Calculated properties

| compound | space group | case | functional | remark | result |
|---|---|---|---|---|---|
| a free-standing (001) film of 6 cation layers cut from polar orthorhombic (Pca21) ZrO2 | - | polar axis c, with 2 × (O replaced by 2 F) on each face per 27 Å² cell, faces named by its polarization as cut | HSE06 on r²SCAN+rVV10 geometries | not checked against measurements; the film left that phase as it relaxed, and what it became depends on the search; the k-mesh can miss a band edge | surface ionization energy at the positive end of the polarization 8.67 eV; IP on the negative side of the polarization 8.67 eV; χ (P⁺ surface) 3.09 eV; depth of the conduction band minimum below the vacuum level of the negative polar face 3.09 eV; theoretical E_gap (counting any surface states) 5.58 eV |
| reaction AlH(N(CH3)2)2* → Al(N(CH3)2)2* + H* on Al-terminated Al3Ti(110) | - | - | r²SCAN+rVV10//rev-vdW-DF2 | the same calculation in rev-vdW-DF2 missed its lab check | activation barrier relative to the adsorbed reactant 0.51 eV; apparent activation barrier, referenced to the gas-phase reactant -2.56 eV |
| underdense amorphous InGaZnO4 of density 5.24 g/cm³ | - | In atom (neighbours O at 2.09, 2.10 and 2.15 Å; H at 1.75 Å; nearest metal Ga at 3.05 Å; 1.75 Å from the defect) at an O vacancy holding one H (charge 0; as H on metal; the missing O was bonded to 2 In and 2 Zn; nearest metals In at 2.1 Å, Zn at 2.4 Å, In at 2.4 Å, Zn at 2.6 Å and Ga at 4.1 Å) | LAK on r²SCAN geometries | not checked against measurements; a learned potential made the glass; the isotropic part lacks core polarization; this form is never the stable one in HSE06 | A_iso(¹¹⁵In) 875 MHz; ¹¹⁵In A-tensor principal value (smallest by absolute value) 854 MHz; ¹¹⁵In hyperfine coupling tensor principal component (intermediate in magnitude) 855 MHz; ¹¹⁵In A-tensor principal value (largest by absolute value) 917 MHz |
| Mn at the (10-12)[1-210] symmetric tilt grain boundary in hcp Ru | - | substituting for Ru, 5.84 solute atoms per nm² | LDA + Landauer transport | the same calculation in r2SCAN missed its lab check on pure metals' clean boundaries; the functionals differ widely on the added resistance; what a magnetic solute adds depends strongly on the functional; the functionals differ on the solute's moment; may not be converged; its magnetic state is unsure | increase in resistance-area product over the clean boundary -0.040 fΩ m²; specific resistance 0.499 fΩ m²; electron reflection coefficient R (mean) 46.5 %; area-normalized Landauer conductance 0.9312 ×10¹⁵ S/m² |
| scission of surface-bound Ti(HBr)NBr into surface-bound TiNBr and HBr on the N/Ti termination of TiN(100) | - | - | rev-vdW-DF2 | this method missed its lab check; freeing the products takes more than this barrier; the barrier may be far too high, as the path may not begin at the reactant's lowest pose; only an estimate, as no saddle converged; a reactant or product has no intact minimum | activation barrier relative to the adsorbed reactant 0.25 eV |
| Ir80C20 (amorphous) | - | quenched from the melt | r²SCAN on PBEsol geometries | some light atoms bonded to each other; not fully relaxed; a learned potential made the glass | approximate fractional Ir character of the projected DOS at ε_F 98 %; approximate fractional C character of the projected DOS at ε_F 2 % |
| gas-phase reaction GeMe3(OCH2CF3) → GeMe3 + OCH2CF3 | - | - | ωB97M(2)//PBE0-D3(BJ) | not checked against measurements | enthalpy of bond dissociation at 298 K 414.6 kJ mol⁻¹ |
| 3C-SiC | F-43m | Cu on C's site, charge +3, Cu relaxed off the site, like an interstitial beside a vacancy, no free-carrier scattering, 1e20 defects/cm³ | r²SCAN + T-matrix and Boltzmann transport | this method missed its lab check on dopants that give free carriers; the defect's scattering is probably a little low; may not be converged in the phonon mesh | κ_ph at 300 K for a 20 nm phonon-boundary scattering length 26.6 W/mK; κ_ph at 300 K for a 100 nm phonon-boundary scattering length 50.5 W/mK; κ_ph at 300 K for a 1000 nm phonon-boundary scattering length 75.2 W/mK |
| the reaction Al(CH2CHCH2)(C2H5)2* → Al(C2H5)2* + CH2CHCH2* on Al/Co-terminated CoAl(110) | - | - | r²SCAN+rVV10//rev-vdW-DF2 | the same calculation in rev-vdW-DF2 missed its lab check; a bond is so stretched that an adsorbate may be little more than its pieces; the saddle has no imaginary mode on a rigid slab; the slab's lower magnetic state isn't used | activation barrier relative to the adsorbed reactant 0.13 eV |
| cyclo[CH(CH3)CH2CH2CH2CH2] adsorbed on Ir(111) | - | - | rev-vdW-DF2 | this method missed its lab check | E_ad (negative = bound) -0.79 eV; formation energy with CH4(g) and H2(g) as reference states 3.21 eV |
| Mg single atom + V_Se(top) in free-standing 1H-WSe2 monolayer | - | - | rev-vdW-DF2 on r²SCAN+rVV10 geometries | not checked against measurements; the top is a crossing of two electronic states | through-layer migration barrier for an atom landing on the upper face, relative to its landing site 4.49 eV; through-layer migration barrier for an atom landing on the lower face, relative to its landing site 3.61 eV |
| AlMe3 adsorbed on hydroxylated monoclinic HfO2(-111), with 2.3 terminal OH and 2.3 bridging OH per nm² | - | undissociated, 0.76 molecules/nm² | r²SCAN+rVV10 | not checked against measurements | E_ads (vs. ½ Al2Me6) -1.61 eV |
| face-centered cubic Rh | - | substitutional manganese dopant | RPBE | the same calculation in PBEsol missed its lab check | relaxation volume ΔV_rel -0.7 Å^3; slope of the defect formation energy versus biaxial strain in the (111) plane (tensile positive) 15 meV/%; dE_f/dε (uniaxial stress ∥ [100], tensile ε > 0) 4 meV/% |
| hydrolytic cleavage of the silicon–nitrogen bond of the SiCN model compound Si(OH)3-NHCH3 by H2O in an aqueous medium | - | associative reaction in pure water with 3 more waters included explicitly | LC-ωPBE-D3(BJ)/SMD//B3LYP-D4 | this method missed its lab check | Gibbs free energy of association of the separated reactants into the reactant complex at 25 °C 8.6 kJ mol⁻¹; Gibbs energy change from the separated reactants to the first intermediate (adduct) at 25 °C 49.1 kJ mol⁻¹; ΔG of the second intermediate vs. separated reactants (adduct, 25 °C) -11.6 kJ mol⁻¹; free energy of the third transition state (Si-N bond breaking) with respect to the isolated reactants at 25 °C 3.7 kJ mol⁻¹; product-complex free energy at 25 °C, referenced to the free reactants -34.9 kJ mol⁻¹ |
| alpha-Al2O3 | R-3c | interstitial H, charge 0, spin 1/2, about S6 symmetry, nucleus: O with 4 Al at 1.86 to 1.98 Å and 1 H at 2.03 Å, 2.03 Å from the atom with the most spin, mean of 6 alike | r²SCAN on HSE06 geometries | this charge is never the stable one; in a test radical the isotropic part was over 25% off the all-electron value | ¹⁷O hyperfine coupling (A_xx + A_yy + A_zz)/3 -42.2 MHz; ¹⁷O anisotropic hfi parameter (A∥ − a)/2 -9.75 MHz |
| gas-phase ion-pair formation e⁻ + HfF4(SMe2) → HfF4⁻ + Me2S⁺ + e⁻ | - | - | ωB97M-V//ωB97X-D3(BJ) | not checked against measurements | 0 K thermochemical limit for the reaction 8.96 eV |